Compound, Space group, Theory, Remark, Result
Ti3Co2Au3, P-62m, EAM (force field), without LO-TO splitting, highest optical phonon frequency at Γ 283 cm-1
Ga2CuTe4, I-42m, PET-OMAD-S (machine-learned potential), -, incompressibility 35 GPa